Within r2SCAN, Rh9FeCr2 (P4/mmm, tetragonal) is found to have a site-projected magnetic moment of Cr of -2.76 Bohr magnetons and a site-projected magnetic moment of Fe of 3.31 Bohr magnetons.
Within r2SCAN+rVV10, ordered Sn0.5Ge0.5Te (R-3m, rhombohedral) is found to have an average partial charge on tin by Bader partitioning of 0.68 e, an average partial charge on germanium by Bader partitioning of 0.45 e and an average partial charge on tellurium by Bader partitioning of -0.56 e.
Within r2SCAN, Li5NaBr6 (C2/m, monoclinic) is found to have an effective mass of holes at an angle of 9° to [101] of 1.6 m_0, an effective mass of holes at an angle of 9° to [10−1] of 1.7 m_0 and a b-axis hole effective mass of 1.8 m_0.
Within r2SCAN, Cu2ErGe2 (I4/mmm, tetragonal) is found to have an Er 5d projected DOS at the Fermi level (states/eV per Er atom) of 0.35, a Cu 3d projected DOS at the Fermi level (states/eV per Cu atom) of 0.073, a Ge 4s projected DOS at the Fermi level (states/eV per Ge atom) of 0.015 and a Ge 4p projected DOS at the Fermi level (states/eV per Ge atom) of 0.19.